DFT results

At the r2SCAN+rVV10 level, a (100) slab of cesium thiocyanate in Pnma, No. 62 (outermost layer S, subsurface C (out of CsC), N, Cs (out of CsC) and S, from the bulk band edges) shows an ionisation energy of 7.18 eV. According to r2SCAN, a (010) slab of lithium metagermanate in Cmc2_1, No. 36 (outermost layer O, subsurface 2 Li, from the bulk band edges) has an ionisation energy of 7.05 eV.